DFT (PBEsol) gives randomly distributed substitutional Cl on Si sites in titanium disilicide [Fddd] (11.9 per 100 lattice sites, or 18% of the Si sites) a minimum interatomic distance r<sub>min</sub> for Cl-Cl pairs of 2.71 Å, a shortest Cl–Ti distance of 2.30 Å, a shortest Cl–Si distance of 2.41 Å, a minimum interatomic distance r<sub>min</sub> for Ti-Ti pairs of 2.92 Å, a shortest Ti–Si distance of 2.43 Å and a minimum interatomic distance r<sub>min</sub> for Si-Si pairs of 2.27 Å.